{"formula": "quartz (SiO2)", "sg": "P3221, trigonal", "case": "Ir on the Si site", "xc": "r2SCAN", "remark": "this charge state isn't settled", "Bader charge of the Ir atom (defect charge -3) [e]": 0.37}
{"formula": "gas-phase reaction SiMe2(NMe2)2 + NH3 → SiMe(NH2)(NMe2)2 + CH4", "xc": "PBE0-D3(BJ)", "reaction enthalpy at 298 K [kJ/mol]": -62.3, "reaction entropy at 298 K and 1 bar [J/(mol K)]": -6}
{"formula": "amorphous InGaZnO4 of low density (5.24 g/cm³)", "case": "O atom (bonded to 1 In and 2 Ga; 2.60 Å from the defect) at an O vacancy (charge 0; the missing O was bonded to 2 Ga and 1 Zn; nearest metals Ga at 1.6 Å, Ga at 1.7 Å, Zn at 2.6 Å, Ga at 3.3 Å and Zn at 3.5 Å)", "xc": "r2SCAN", "remark": "such values missed their lab check; a learned potential made the glass", "quadrupole coupling C_Q of ¹⁷O [MHz]": 5.19, "field-gradient asymmetry η": 0.22}
{"formula": "bimolecular gas-phase abstraction step SiH3 + InCl3 → SiH3Cl + InCl2", "xc": "CCSD(T)//ωB97X-D3(BJ)", "reaction enthalpy at 298 K [kJ/mol]": -89.4}